compound	case	method	remark	minimum Hirshfeld spin population on a single dimethylamido ligand	highest Hirshfeld spin population of any NMe2 group
gaseous GaH(NMe2)2⁻	doublet, anion of: bis(dimethylamido)hydridogallium	ωB97X-D3(BJ)	the ion is at best metastable	0.10	0.12
gaseous SiF(NMe2)2	name: bis(dimethylamido)fluorosilicon	ωB97X-D3(BJ)	-	0.11	0.14